First-principles data

- Sc transport along the (11-22)/[1-100] symmetric tilt grain boundary in hexagonal close-packed Ru: RPBE (remark: the same calculation in r2SCAN missed its lab check) E_m of the Sc–vacancy complex on Ru sites, ∥ [1-100] 2.51 eV, E_m of the Sc–vacancy complex on Ru sites, ∥ [11-2-3] 1.98 eV